| Compound | Case | Functional | Remark | Packing density with the lowest energy per molecule (out of 3.94, 4.51 and 5.26) [molecules/nm²] |
|---|---|---|---|---|
| Cu(100) (clean surface) | ordered monolayer of the phosphonic acid C8H19O3P (R-PO(OH)2 → RPO3* + H2, R = octyl) | rev-vdW-DF2 | this kind of calculation missed its lab check | 3.94 |